Simulation summary

| compound | symmetry | method | result |
|---|---|---|---|
| LaRh$_{2}$GeP | P4/nmm | r²SCAN | Drude plasma frequency 3.72 eV; v$_{F}$,rms 4.08 ×10⁵ m/s; ρλ 15.5 ×10⁻¹⁶ Ω m²; ħω_p,min 2.22 eV; largest principal value of ω$_{p}$ 4.27 eV; ρ$_{0λ}$ along the best axis 11.9 ×10⁻¹⁶ Ω m² |
| CsYb$_{3}$Se$_{4}$ | P6$_{3}$/mmc | r2SCAN+rVV10 | computed band-gap energy 0.00 eV |
| Sc$_{3}$Ru$_{3}$Ge$_{2}$As | P$\bar{6}$2m | r²SCAN | density of states at the Fermi energy 0.42 per eV per atom |
| Sc2MgCBi | P4/mmm | r²SCAN | interband imaginary permittivity ε″ at 0.5 eV 11; interband imaginary permittivity ε″ at 0.75 eV 12; interband imaginary permittivity ε″ at 1 eV 13; interband imaginary permittivity ε″ at 1.25 eV 17; interband imaginary permittivity ε″ at 1.5 eV 13; interband imaginary permittivity ε″ at 2 eV 13 |